{"formula": "Zr₂Ti₃S₂", "sg": "C2/m", "xc": "r2SCAN meta-GGA", "main component Vzz of the EFG tensor at Zr [×10²¹ V/m²]": -8.36, "Zr quadrupolar asymmetry parameter ηQ": 0.33, "modulus of the zirconium nuclear quadrupole coupling e²Qq/h [MHz]": 35.6, "Zr NQR frequency ν_NQR (highest line) [MHz]": 10.5, "main component Vzz of the EFG tensor at S [×10²¹ V/m²]": 1.94, "S quadrupolar asymmetry parameter ηQ": 0.64}
{"formula": "GdI₂Cl", "sg": "C2/m", "xc": "r²SCAN+rVV10", "minimum Gd–Cl interatomic distance [Å]": 2.68, "minimum Gd–I interatomic distance [Å]": 3.05}
{"formula": "KLi₂NpI₆", "sg": "R3", "xc": "r²SCAN+rVV10", "magnetization M [μB/atom]": 0.4}
{"formula": "Na₆UO₆", "sg": "R-3", "xc": "r2SCAN meta-GGA", "main component Vzz of the EFG tensor at Na [×10²¹ V/m²]": -1.56, "Na quadrupolar asymmetry parameter ηQ": 0.84, "modulus of the sodium nuclear quadrupole coupling e²Qq/h [MHz]": 3.93, "Na NQR frequency ν_NQR (highest line) [MHz]": 2.18, "main component Vzz of the EFG tensor at U [×10²¹ V/m²]": -3.60, "U quadrupolar asymmetry parameter ηQ": 0.00}
{"formula": "SiSe₂F₅", "sg": "C2/m", "xc": "r²SCAN+rVV10", "3p orbital population per Si atom (occupied states)": 0.6, "EF-referenced center of mass of the occupied Si 3p partial DOS [eV]": -7.30, "4p orbital population per Se atom (occupied states)": 3.4, "EF-referenced center of mass of the occupied Se 4p partial DOS [eV]": -3.60, "2p orbital population per F atom (occupied states)": 5.6, "EF-referenced center of mass of the occupied F 2p partial DOS [eV]": -4.81}
{"formula": "Hf₃PtAl₃Ge₂", "sg": "P-62m", "xc": "r2SCAN meta-GGA", "imaginary part of the interband dielectric function at 3 eV": 18, "imaginary part of the interband dielectric function at 5 eV": 12}
{"formula": "BiScSbO₆", "sg": "P-31c", "xc": "HSE06 hybrid DFT", "calculated electronic band gap [eV]": 0.0}
{"formula": "C₉H₁₀BrIO", "sg": "P-1", "xc": "r²SCAN+rVV10", "avg. Bader charge (C) [e]": 0.01, "avg. Bader charge (H) [e]": 0.04, "avg. Bader charge (O) [e]": -1.07, "avg. Bader charge (I) [e]": 1.04, "avg. Bader charge (Br) [e]": -0.50}